{"compound": "rhombohedral Hf₂Ta₂VC₅", "space_group": "#160", "system": "substitutional nitrogen impurity at the carbon site (site 4 of 5), 20% N", "method": "DFT-PBEsol", "a-axis lattice constant [Å]": 3.142, "cell length c [Å]": 38.15, "average distance from the impurity site to the 6 nearest atoms [Å]": 2.258, "change in average atomic volume [%]": -1.007}
{"compound": "orthorhombic AlRhCo₂", "space_group": "#47", "method": "DFT-PBEsol", "a-axis lattice constant [Å]": 2.622, "b [Å]": 3.559, "cell length c [Å]": 5.079}
{"compound": "YScSiO5", "space_group": "C2", "method": "DFT-r2SCAN", "a-axis lattice constant [Å]": 14.01, "b [Å]": 6.571, "cell length c [Å]": 10.25}
{"compound": "orthorhombic RbYOS", "space_group": "#25", "system": "substitutional tellurium impurity at the sulfur site, 1 in 8", "method": "DFT-PBEsol", "a-axis lattice constant [Å]": 3.739, "b [Å]": 4.410, "cell length c [Å]": 6.854, "average distance from the impurity site to the 2 nearest atoms [Å]": 2.914, "change in average atomic volume [%]": 2.203}
{"compound": "rhombohedral ordered Sn₀.₅Ge₀.₅Sb₂Te₄", "space_group": "#166", "method": "rev-vdW-DF2", "a-axis lattice constant [Å]": 4.326, "cell length c [Å]": 82.57}
{"compound": "trigonal HfNb₂CN₂", "space_group": "#164", "system": "substitutional tantalum impurity at the hafnium site, 1 in 4", "method": "DFT-PBEsol", "a-axis lattice constant [Å]": 3.138, "cell length c [Å]": 7.680, "average distance from the impurity site to the 6 nearest atoms [Å]": 2.210, "change in average atomic volume [%]": -0.635}
{"compound": "hexagonal ordered InSe₀.₅S₀.₅", "space_group": "#186", "method": "PBE+D3(BJ)", "a-axis lattice constant [Å]": 3.951, "cell length c [Å]": 16.44, "theoretical density [g/cc]": 5.091, "average nearest-neighbour interatomic distance [Å]": 2.595, "average layer-to-layer distance [Å]": 8.220}
{"compound": "B6As", "space_group": "R-3m", "system": "C substituting for B (next to 6 B), 1 in 24", "method": "DFT-PBE", "remark": "doubtful", "a-axis lattice constant [Å]": 6.152, "cell length c [Å]": 11.87, "average distance from the impurity site to the 6 nearest atoms [Å]": 1.791, "change in average atomic volume [%]": -0.755}
{"compound": "Ta3CN2", "space_group": "Cm", "system": "O substituting for N (site 1 of 2), 1 in 12", "method": "DFT-PBEsol", "a-axis lattice constant [Å]": 7.683, "b [Å]": 2.956, "cell length c [Å]": 5.861, "average distance from the impurity site to the 6 nearest atoms [Å]": 2.257, "change in average atomic volume [%]": 0.097}
{"compound": "hexagonal PtAs", "space_group": "#194", "method": "DFT-PBEsol", "a-axis lattice constant [Å]": 3.876, "cell length c [Å]": 5.405, "theoretical density [g/cc]": 12.75, "average nearest-neighbour interatomic distance [Å]": 2.614, "minimum atomic pair distance r_min [Å]": 2.614}
{"compound": "monoclinic Cd₆SeTe₅", "space_group": "#8", "method": "DFT-PBEsol", "a-axis lattice constant [Å]": 23.54, "b [Å]": 4.548, "cell length c [Å]": 7.438, "theoretical density [g/cc]": 5.802, "average nearest-neighbour interatomic distance [Å]": 2.754, "cell angle beta (conventional cell) [degrees]": 90.03}
{"compound": "Sc4InN5", "space_group": "I4/m", "method": "DFT-PBEsol", "a-axis lattice constant [Å]": 7.140, "cell length c [Å]": 4.501, "theoretical density [g/cc]": 5.278, "average nearest-neighbour interatomic distance [Å]": 2.192, "average distance between In and its 6 nearest neighbours [Å]": 2.310}